First-principles data

Crystal & Symmetry & System & Functional & Remark & Result \\
\hline
Mo(CO)2 adsorbate on the silicon-terminated (112) face of tetragonal-phase MoSi2 & - & - & RPBE//rev-vdW-DF2 & the same calculation in rev-vdW-DF2 missed its lab check & formation energy (against Mo(s), CH4(g), H2O(g) and H2(g)) 2.71 eV \\
MoHO2Cl adsorbed on the Mo(110) surface & - & - & rev-vdW-DF2 & - & shortest bond from adsorbate Mo to surface Mo 2.47 Å; shortest bond from adsorbate H to surface Mo 1.97 Å; shortest bond from adsorbate O to surface Mo 2.10 Å; Mo-Cl bond length within the adsorbate 2.30 Å; Mo-H bond length within the adsorbate 1.93 Å; longest Mo-O bond length within the adsorbate 2.22 Å \\
the reaction SiCl3* → SiCl2* + Cl* on Co/Si-terminated CoSi2(110) & - & - & optB88-vdW//rev-vdW-DF2 & not checked against measurements & reaction energy (each species adsorbed separately) 0.00 eV \\
gaseous Os(OH)2 & - & name: dihydroxoosmium & r2SCAN-D4//ωB97X-D3(BJ) & not checked against measurements; a ground state's spin is unsure & adiabatic ionization energy 8.02 eV \\
low-density non-crystalline InGaZnO4 (mass density 4.75 g/cm³) & - & In atom (neighbours O at 2.09, 2.09, 2.13 and 2.13 Å; nearest metal Zn at 3.16 Å; 1.95 Å from the defect) at an O vacancy (charge +1; the missing O was bonded to 2 In and 1 Ga; nearest metals Ga at 1.7 Å, In at 2.0 Å, In at 2.3 Å, Ga at 3.3 Å and Zn at 3.8 Å) & HSE06 on r2SCAN geometries & not checked against measurements; a learned potential made the glass; this method's Ga and In couplings were 30 to 70% too small in two measured radicals; the isotropic part lacks core polarization; this form is never the stable one in HSE06 & isotropic ¹¹⁵In hyperfine coupling 1183 MHz; principal ¹¹⁵In hyperfine value (smallest in size) 1134 MHz; principal ¹¹⁵In hyperfine value (middle in size) 1141 MHz; principal ¹¹⁵In hyperfine value (largest in size) 1273 MHz \\
cyclo[CH(SiCl2)CHCHCHCH] adsorbed on Si-terminated ZrSi2(021) (axes c < a < b) & - & - & optB88-vdW//rev-vdW-DF2 & the same calculation in rev-vdW-DF2 missed its lab check & formation energy (against HCl(g), SiH4(g), CH4(g) and H2(g)) 2.81 eV \\
dissociation of adsorbed CH3C(CH2)O into adsorbed CH2C(CH2)O and H on Ru(10-15) & - & - & rev-vdW-DF2 & not checked against measurements & reaction energy (each species adsorbed separately) -0.34 eV \\
the gas-phase reaction Al(CH3CH(CH2)CH3)I2 → Al(CH3)I2 + CH3CHCH2 & - & - & ωB97M-V//PBE0-D3(BJ) & not checked against measurements & reaction enthalpy at 298 K 81.9 kJ/mol \\
zinc blende Al0.75Sc0.25N with Y on 12.5% of the cation sites & - & stress-free, one quasi-random Al30Sc12Y6N48 cell & LDA & the same calculation in HSE06 missed its lab check & calculated band gap (counting any defect levels) 2.52 eV \\
gas-phase electron-impact dissociative ionization MoHCl2 + e⁻ → H⁺ + MoCl2 + 2e⁻ & - & - & B2GP-PLYP-D3(BJ)//ωB97X-D3(BJ) & not checked against measurements & thermochemical threshold energy at 0 K 15.99 eV \\
gas-phase dissociation HfI(NMe2)3⁺ → Hf(NMe2)3⁺ + I & - & - & ωB97M-V//ωB97X-D3(BJ) & not checked against measurements & dissociation energy at 0 K 1.95 eV \\
gaseous Ge(nacnac)2 & - & nacnac: N,N'-dimethyl-2,4-pentanediiminato & ωB97M-V//PBE0-D3(BJ) & spin-contaminated; a ground state's spin is unsure & energy of the triplet relative to the singlet 1.7 kJ/mol \\
amorphous In-Ga oxide (In:Ga = 3:1) & - & In atom (bonded to 6 O; to 7 O without the defect; 2.49 Å from the defect) at interstitial H (charge +1; as a hydroxyl; nearest metals Ga at 2.4 Å, In at 2.5 Å, Ga at 2.5 Å, In at 2.5 Å and In at 2.6 Å) & LAK on r2SCAN geometries & such values missed their lab check, which had only other elements; a learned potential made the glass; the structure isn't a minimum in HSE06 & quadrupole coupling C_Q of ¹¹⁵In -234 MHz \\
amorphous SiO2 with 4.1 OH per nm² & - & reaction OH* + AcOH → OAc* + H2O (AcOH = acetic acid), 1.45 nm² cell & HSE06-D3(BJ)//r2SCAN+rVV10 & r2SCAN+rVV10 missed its lab check on barriers; one patch of a glass that a learned potential made; the slab has a lower form & activation barrier (from the adsorbed state) 1.16 eV; transition-state energy (relative to the separated reactants) 0.04 eV \\
reaction Ti(CH3)2Cp2* → Ti(cyclo[CCHCHCHCH])(CH3)2(Cp)* + H* on Al-terminated Al3Ti(110) precovered with 2.7 CH3CH(CH2)CH3 per nm² & - & simulation cell of 1.87 nm² in the surface plane & rev-vdW-DF2 & this method missed its lab check on clean surfaces' barriers; the barrier may be too high, as the path starts above the reactants' lowest state; the clean surface's value is doubtful & energy of the transition state less that on the clean surface, both relative to the gas 0.22 eV \\
adsorbed NH2 on the (211) surface of iridium & - & simulation cell of 1.09 nm² in the surface plane & rev-vdW-DF2 & - & work function (12.8 per nm²) 2.84 eV; mean Bader charge per adsorbate (12.8 per nm²) -0.30 e \\
isolated P⁰–Cu⁰ atom pair & - & unrestricted formalism, lowest electronic state obtained & scalar-relativistic r2SCAN & - & expectation value of S² (1.1 Å apart) 2.01; expectation value of S² (1.2 Å apart) 2.01; expectation value of S² (1.3 Å apart) 2.01; expectation value of S² (1.4 Å apart) 2.01; expectation value of S² (1.5 Å apart) 2.01; expectation value of S² (1.6 Å apart) 2.01 \\
reactant complex of the gas-phase reaction MoO2Br2 + SiH3NHSiH3 → MoO2(N(SiH3)2)Br + HBr & - & singlet; second reactant: a molecular model of an imide bridge; surface modeled: silicon nitride & ωB97X-D3(BJ) & - & entropy at 298 K and 1 bar relative to the separated reactants -195.4 J/(mol K); total Hirshfeld charge on the first reactant's atoms -0.17 e \\
monoclinic HfO2 & P21/c & interstitial Ta, net spin 0 μB at charge +3 and 1 μB at charge +2 & HSE & the spin is unsure; a lower electronic state was found; such energies were too low in their lab check & vertical emission energy if radiative (electron capture at charge +3) 1.39 eV; vertical photoionization energy (electron release from charge +2) 3.26 eV \\
the aqueous cleavage of the Si-N bond of Si(NH2)2(OH)-N(SiH3)2 (a cluster model of silicon nitride) by water & - & 3 further explicit waters, in pure water, an alternative to the lowest path found, associative path & DLPNO-CCSD(T)/CBS//B3LYP-D4 plus ωB97M-V/SMD solvation & this method missed its lab check; ωB97M-V's Si-N barriers are far below those from measured etch rates & Gibbs energy barrier at 25 °C (largest rise from the reactants or any minimum reached first) 83.8 kJ/mol \\
amorphous Al2O3 with 7.2×10¹⁴ OH/cm² & - & reaction Mo(C6H6)2 → Mo(C6H6)* + C6H6 at a full inhibitor layer of aniline (bound by aniline + OH* → C6H6N* + H2O; 4.5 per nm²), 1.11 nm² supercell, gas pressure 10 Pa & transition-state theory on HSE06-D3(BJ)//r2SCAN+rVV10 & not checked against measurements; a structure isn't fully relaxed; a surface atom is drawn up, over an unknown barrier; from a constrained structure, not a true saddle; one patch of a glass that a learned potential made; the final products' energy is unknown; the slab has a lower form; with estimated vibrations & log10 of the net rate per site in s⁻¹, ignoring competing reactions (150 °C) -110.3; log10 of the net rate per site in s⁻¹, ignoring competing reactions (250 °C) -89.0; log10 of the net rate per site in s⁻¹, ignoring competing reactions (350 °C) -74.6 \\
gallium nitride & - & Ga-site Sb (Sb_Ga), net spin moment: 0 μB for charge +2, 1 μB for charge +1 & DD-r2SCAN & from an extrapolated curve; such barriers missed their lab check, and real ones can be far lower & classical capture barrier from the configuration-coordinate curves (electron capture at charge +2) 0.02 eV; Marcus capture barrier (electron capture at charge +2) 0.00 eV; Marcus capture barrier (hole capture at charge +1) 1.26 eV \\
polar Pca2₁ HfO2 with cation-site fractions of 3.12% Al and 3.12% V & - & σ = 0, single SQS configuration, Hf30AlVO64 & r²SCAN & - & mean static permittivity (at fixed strain) 25.0; static permittivity along the long axis a (at fixed strain) 21.6; static permittivity along b (at fixed strain) 27.3; static permittivity along the polar axis c (at fixed strain) 26.2 \\
anatase TiO2 with 4 In for Ti and 4 Ta for Ti in 8 formula units & - & lowest arrangement found, stress-free, space group P2/c, the ideal anatase cell's axes a ≤ b & PBEsol on r2SCAN+rVV10 geometries & not checked against measurements & mean Born effective charge of O along a -2.40 e; mean Born effective charge of O along b -2.40 e; mean Born effective charge of O along c -2.31 e \\